Simulation summary

compound	space group	system	theory	remark	result
wurtzite AlN	P63mc	S on N's site next to Zr on Al's site, charge -1, spin 1/2, about C1 symmetry, nucleus: Al with 3 N at 1.85 to 1.87 Å and 1 S at 2.18 Å, 3.76 Å from the atom with the most spin	hybrid DFT (HSE06)	the ground state is unsure	²⁷Al quadrupolar coupling constant 8.43 MHz; quadrupole asymmetry parameter 0.38; local spin population from Voronoi analysis 0.018 electrons; PAW-sphere s spin population of the atom 0.004 electrons; integrated p spin density inside the atomic PAW sphere 0.006 electrons; d-orbital spin population in the atom's PAW sphere 0.001 electrons
monoclinic hafnium oxide	P2_1/c	Mg-Zr pair (Mg_Hf–Zr_Hf), charge -2, atom: Zr with 7 O at 1.99 to 2.32 Å, part of the defect	r2SCAN ΔSCF	such values missed their lab check, which had only other elements	Zr 3d BE shift referenced to the zirconium-on-hafnium defect with charge 0 -0.49 eV; initial-state contribution to the Zr 3d core-level shift relative to substitutional Zr on the Hf site in charge state 0 -0.51 eV; final-state screening term in ΔEB(Zr 3d) relative to Zr_Hf(q = 0) 0.02 eV
low-quartz SiO2 (0001) surface covered with geminal silanols at 9.7 OH groups per nm²	-	etch step (*O)2SiCl2 + HCl(g) → (*O)SiCl3 + *OH (HCl breaking the Si-O back bond), in-plane cell area of 1.44 nm²	HSE06-D3(BJ)//r2SCAN+rVV10 with a CCSD(T) cluster correction	not checked against measurements	reactant adsorption energy (negative if bound) -0.25 eV; reaction energy ΔEr (product relative to isolated reactants) 1.03 eV
SiOC(CF3)(CHC(CF3)(O)) adsorbed on the Ir(100) surface	-	-	r2SCAN+rVV10//rev-vdW-DF2	the same calculation in rev-vdW-DF2 missed its lab check; some starts fell apart, so it may be short-lived	formation energy with respect to gaseous H2O, CH4, SiH4, HF and H2 6.04 eV
the reaction Rh(hfac)(CO)2* → Rh(CF3C(O)CC(CF3)O)(CO)2* + H* on Rh(111) precovered with 7.6 O per nm²	-	1.57 nm² cell, hfac: hexafluoroacetylacetonate	optB88-vdW//rev-vdW-DF2	the same calculation in rev-vdW-DF2 missed its lab check on clean surfaces' barriers; the layer has a lower arrangement that the search missed; the barrier may be too high, as the path starts above the reactants' lowest state; the surface itself rearranges; the layer rearranges into a higher form than its reference, and a lower one may exist; the search may have missed a lower arrangement of the layer	ETS − E(gas-phase reactant) 0.51 eV; transition-state energy relative to that on the clean surface, both referenced to the gas phase 2.44 eV